Calculated properties

- MgVGe (space group No. 129), at 6 GPa: PET-MAD-S 1.6 (machine-learned potential) (remark: without LO-TO splitting) highest Γ-point phonon frequency 327 cm⁻¹
- Cd2Hg3S3Se2 (space group No. 44), +1.2% biaxial strain in the (001) plane: GGA-PBEsol (remark: without LO-TO splitting) highest Γ-point phonon frequency 259 cm⁻¹